Simulation summary

## disordered RuO2 layer on Ru(0001), with 3.8 OH per nm² (a model of ruthenium's native oxide) versus amorphous SiO2 with 4.1 OH per nm², initial uptake of HfCl4 after the inhibitor bis(dimethylamino)dimethylsilane (100 Pa; a full layer wherever it stays), at 10 Pa precursor
transition-state theory on rev-vdW-DF2//r2SCAN+rVV10 (no better than guessing on published processes) results
remark: this method missed its lab check on sticking probabilities; first steps on ideal surfaces, not a film's selectivity; one patch of a glass that a learned potential made; the limits are for a further step that takes 1 s or no time; the slab has a lower form; this approach missed its lab check on selectivity; uptake on SiO2 is rough; uptake on oxidised Ru is rough
lower limit of log10(uptake rate on oxidized Ru / uptake rate on SiO2) at 150 °C: -1.7
lower limit of log10(uptake rate on oxidized Ru / uptake rate on SiO2) at 250 °C: -4.0
upper end of the estimated range of log10 of the oxidized Ru to SiO2 uptake rate ratio at 150 °C: 1.6
upper end of the estimated range of log10 of the oxidized Ru to SiO2 uptake rate ratio at 250 °C: 2.2